First-principles data

crystal, space group, case, method, remark, result
amorphous oxide with a metal composition of In:Ga:Zn = 3:2:1, -, "O atom (bonded to 1 In, 1 Ga and 1 Zn; 3.47 Å from the defect) at interstitial H (charge +1; as a hydroxyl; nearest metals Ga at 2.4 Å, In at 2.6 Å, Ga at 2.7 Å, Ga at 2.7 Å and In at 3.2 Å)", r²SCAN, "not checked against measurements; a learned potential made the glass; without the cell's charged background, about 0.2 eV higher per unit of positive charge; with the core hole its sign may differ", "initial-state oxygen 1s core-electron binding energy minus its mean value in the film without defects 0.18 eV; initial-state contribution to the O 1s binding energy shift, referenced to the same atom with no defect present 0.08 eV"
single O vacancy in the near-interface region of an amorphous SiO2/(-201)-oriented β-Ga2O3 structure, -, "1.2 Å into the β-Ga2O3 from interface 2, at a site bonded to 3 Ga + 1 Si", HSE, one site in one model; shallow levels aren't counted, thermodynamically stable charge state with Fermi level at the valence band edge of β-Ga2O3 2 e; favored defect charge state with the Fermi level at EC of β-Ga2O3 0.00 e
CH3 on Si-terminated tetragonal WSi2(112) in the presence of preadsorbed tungsten (18.5 × 10¹⁴ atoms/cm²), -, 1.24 nm² cell, r²SCAN+rVV10//rev-vdW-DF2, the same calculation in rev-vdW-DF2 missed its lab check on clean surfaces; the layer is metastable, adsorption energy E_ads (negative = bound) -3.16 eV; adsorption energy difference from the bare surface (positive if weaker) -0.29 eV
Mo diffusion along the Σ7 (21-30)[0001] symmetric tilt grain boundary in hcp Ru, -, -, r²SCAN, this method missed its lab check; may depend on the cell's width, Mo interstitial(cy) migration barrier along [0001] 1.27 eV; Mo interstitial(cy) migration barrier along [4-510] 3.69 eV
polar orthorhombic HfO2 (space group 29) with cation-site Gd at 6.25% and compensating O vacancies on 1.56% of the O sublattice, -, "(111) film at -2% biaxial strain, one quasi-random Hf30Gd2O63 cell, uniform polarization reversal with the polar and spacer layers swapping roles", HSE06 on r²SCAN+rVV10 geometries, 4f levels left out, computed energy gap (at the transition state) 5.21 eV
w-AlN, -, "N monovacancy next to substitutional S on the N site (V_N–S_N), in its lowest form at each charge", HSE, not checked against measurements, charge-state transition level (+1/0) referenced to the VBM 4.04 eV; pressure coefficient of ε(+1/0) − EV 8 meV/GPa; pressure coefficient of the depth of the (+1/0) charge transition level below the conduction band edge 36 meV/GPa
cubic InP, #216, "substitutional O on the P site next to substitutional O on the P site (O_P–O_P), charge +2, C2v symmetry, local vibrational mode: the 5th highest of 6, shared by the defect's O and O, in a phonon gap", r²SCAN, the structure may be metastable in r2SCAN, kinetic energy distribution (KED) fraction for one of the two O atoms in the defect 0.41; proportion of the vibrational mode's kinetic energy carried by the other atom of the defect's O pair 0.40; proportion of the vibrational mode's kinetic energy carried by an In neighbour 2.22 Å away from the O of the defect (greatest share of 4 such neighbours) 0.03; KE(In)/KE(mode) for In at 2.22 Å from defect O (2nd highest ratio of 4 such atoms) 0.03; proportion of the vibrational mode's kinetic energy carried by an In neighbour 2.22 Å away from the O of the defect (3rd greatest share of 4 such neighbours) 0.03; fraction of the mode's kinetic energy on one In atom 2.22 Å from the defect O (4th largest among 4 such In atoms) 0.03
6-layer stack of BN in Ab Bc Ca Ab Ca Bc stacking, -, "sites lettered from the bottom, anions in capitals", r²SCAN+rVV10, not checked against measurements, "electrostatic potential offset of layer 2 relative to layer 1 (averaged over each layer's atoms, layers labelled from the bottom) 143.2 mV; interlayer charge transfer (electrons moving from layer 1 up to layer 2) -3.27 ×10¹² cm⁻²; electrostatic potential offset of layer 3 relative to layer 2 (averaged over each layer's atoms, layers labelled from the bottom) 126.7 mV; interlayer charge transfer (electrons moving from layer 2 up to layer 3) -3.22 ×10¹² cm⁻²; electrostatic potential offset of layer 4 relative to layer 3 (averaged over each layer's atoms, layers labelled from the bottom) 121.0 mV; interlayer charge transfer (electrons moving from layer 3 up to layer 4) -3.26 ×10¹² cm⁻²"
pristine (-111) facet of m-HfO2, -, "surface O atom (bonded to 2 Hf, and to Co of the adsorbate; 0.1 Å above the adsorbate-free surface's top heavy atom) beside reacted dicobalt hexacarbonyl tert-butylacetylene (rearranged), coverage 0.76 per nm²", r²SCAN ΔSCF on r²SCAN+rVV10 geometries, "its lab check passed, but had no case like this; other products may be lower", initial-state part of BE(O 1s) − BE(substrate O 1s) -0.38 eV
"Zr(NEtMe)4 adsorbed on Ge(100)-(2×1), with one Cl on each dimer atom", -, "coverage 0.39 per nm², intact", r²SCAN+rVV10, "not checked against measurements; the gap nearly closes, so it's sensitive to the cell and method; at best metastable, as a reacted form is lower in r2SCAN+rVV10", adsorption energy (negative if bound) -0.72 eV
Rh(CH2CHCH2)2* dissociation into Rh(CH2CHCH2)* and CH2CHCH2* on Rh(100), -, -, harmonic transition-state theory on rev-vdW-DF2, this method missed its lab check on barriers, "base-10 logarithm of the forward reaction rate constant in s⁻¹ at 200 °C 10.0; base-10 logarithm of the forward reaction rate constant in s⁻¹ at 300 °C 10.5; base-10 logarithm of the forward reaction rate constant in s⁻¹ at 400 °C 10.9; log10 of the reverse rate coefficient in s⁻¹ per surface site at 300 °C, for unit coverages of the reacting species 9.5"
ordered ZnSe0.25S0.75, #215, "P at an interstitial site (P_i), an ordered alloy", DD-RSH-CAM, a lower state may be missing; this method missed its lab check on levels, ZPL (e⁻ capture at q = +1) 2.05 eV; E_rel (e⁻ capture at q = +1) 2.03 eV
monoclinic ZrO2, -, "substitutional Si on the Zr site next to substitutional Cl on the O site (Si_Zr–Cl_O), charge -1, at a 3-fold site of O, C1 symmetry, local vibrational mode: the only one, mainly a stretch of O-Si", r²SCAN, "its lab check passed, but had no case like this; may lie within the host's longitudinal optical band", harmonic vibrational frequency 825 cm-1; harmonic frequency with the defect's ²⁸Si replaced by ³⁰Si 820 cm-1
β-Si3N4(10-10) slab terminated by 4.5 NH2 and 4.5 NH per square nanometer of surface, -, "C atom (in C5H7O2, which has no bond to the surface; bonded to 3 H and C; one of 2 alike) of reacted acetylacetone (enol) (split into C5H7O2 (with no bond to the surface) and H (on N)), coverage 0.76 per nm²", r²SCAN ΔSCF on r²SCAN+rVV10 geometries, "its lab check passed, but had no case like this; other products may be lower", "EB(C 1s) (adsorbate-free surface E_vac = 0, calibrated to one experimental line) 289.23 eV"
cubic Y2O3, #206, "substitutional Zr on the Y site next to substitutional Ca on the Y site (Zr_Y–Ca_Y), charge +1, spin 1/2, on the Y site with 6 O at a mean 2.28 Å and the Y site with 6 O at a mean 2.28 Å, about C1 symmetry", DD-PBE0 on HSE06 geometries, -, net unpaired spin on all calcium atoms combined 0.00 electrons; net unpaired spin on all oxygen atoms combined 1.02 electrons; net unpaired spin on all yttrium atoms combined -0.02 electrons; net unpaired spin on all zirconium atoms combined 0.00 electrons
NiSi, #62, "cleavage fracture on (110) planes, MnP-type structure, axes b < a < c, a corrugated cut whose sides interlock by 0.40 Å, with Si outermost on both sides", RPBE on rescaled r²SCAN geometries, not checked against measurements, relaxed work of separation W_sep in the 1×1 surface cell (both surfaces combined) 3.03 J m-2
reaction Ni(CH3CH(CH2)CH3)Cl* + H* → NiCl* + CH3CH(CH3)CH3* on Al-terminated NiAl(100), -, -, harmonic transition-state theory on optB88-vdW//rev-vdW-DF2, the same calculation in rev-vdW-DF2 missed its lab check on barriers, "log10 of the forward rate constant in site⁻¹ s⁻¹ at 200 °C and unit coverages 1.3; log10 of the forward rate constant in site⁻¹ s⁻¹ at 300 °C and unit coverages 3.5; log10 of the forward rate constant in site⁻¹ s⁻¹ at 400 °C and unit coverages 4.9; log10 of the reverse rate coefficient in s⁻¹ per surface site at 300 °C, for unit coverages of the reacting species 6.4"
Mg3CdTe4, P-43m, "Pb on Cd's site, an ordered alloy", DD-RSH-CAM, -, free-to-bound emission linewidth at 300 K (electron capture in charge state +1) 0.30 eV
CdS, P63mc, "wurtzite structure, in tension along [10-10], other stresses relaxed", RPBE, not checked against measurements, engineering tensile strain at peak stress 15.7 %
near-interface V_Si at SiO2/4H-SiC(11-20), -, "5.3 Å into the 4H-SiC from interface 1, at a site bonded to 4 C, Fermi level at the VBM of 4H-SiC, against Si", HSE, one site in one model; not checked against measurements, formation energy for a defect charge of -1 9.44 eV; formation energy for a defect charge of -2 11.84 eV; formation energy for a defect charge of -3 14.59 eV; formation energy for a defect charge of -4 17.89 eV
amorphous ternary oxide containing gallium and zinc in a mole ratio of 1 to 5, -, "O atom (bonded to 1 Ga and 2 Zn; 3.01 Å from the defect) at an O vacancy holding one H (charge +1; as H on metal; the missing O was bonded to 1 Ga and 3 Zn; nearest metals Zn at 1.7 Å, Zn at 2.1 Å, Zn at 2.2 Å, Ga at 3.0 Å and Zn at 3.4 Å)", r²SCAN, such values missed their lab check; a learned potential made the glass, ¹⁷O quadrupolar coupling constant C_Q -4.63 MHz; ηQ 0.78
non-crystalline GeS2, -, "reaction S-S + HBr → S-Br + H-S of one molecule with one S-S bond, at one 2.05 Å bond picked for a low transition state, with the attacked S bonded to 1 S and 1 Ge, and the leaving S to 1 S and 1 Ge at an angle of 101° to the bond", r²SCAN+rVV10, a learned potential made the glass, ΔE_ZPE (free gas + empty glass → pre-reactive complex) 0.04 eV; change in zero-point energy on reaction (from the free molecule and the empty glass) 0.06 eV
gaseous Ga(CF3), -, name: (trifluoromethyl)gallium, binary-encounter-Bethe (BEB) theory on G0W0 levels//ωB97X-D3(BJ), not checked against measurements, total electron ionization cross section at 70 eV 8.10 Å²; total electron ionization cross section at 100 eV 8.48 Å²; total electron ionization cross section at 200 eV 7.66 Å²; total electron ionization cross section at 500 eV 5.13 Å²; total electron ionization cross section at 1000 eV 3.32 Å²
4H-SiC, -, "substitutional Be on the Si site (Be_Si), 4H polytype, charge 0, spin 1, on the hexagonal site of Si, about Cs symmetry, nucleus: Si with 4 C at 1.87 to 1.89 Å, 1.87 Å from the atom with the most spin, mean of 2 alike", HSE, the isotropic part lacks core polarization, weakest principal silicon-29 hyperfine coupling 11.3 MHz; ²⁹Si hyperfine parameter A2 (principal values ordered by magnitude) 11.5 MHz; largest-magnitude principal component of A(²⁹Si) 12.1 MHz